In experiments on LiNbO3 (R3c), the linear thermal expansion coefficient is 4.1 10⁻⁶/K (single crystal, along c, 300 K, congruent composition). Calculations on rhombohedral LiNbO3 (R3c, No. 161) with r²SCAN+rVV10, quasi-harmonic to first order yield a thermal expansion coefficient along the c axis at room temperature calculated with r2SCAN of 5.6 ×10⁻⁶ K⁻¹.
In the lab, LuVO4 (I41/amd) shows a linear thermal expansion coefficient of 11.8 10⁻⁶/K (zircon, along c, 298 to 1273 K, high-temperature XRD). With r²SCAN, quasi-harmonic to first order, we obtain for zircon LuVO4 a thermal expansion coefficient along the c axis at room temperature calculated with r2SCAN of 9.0 ×10⁻⁶ K⁻¹.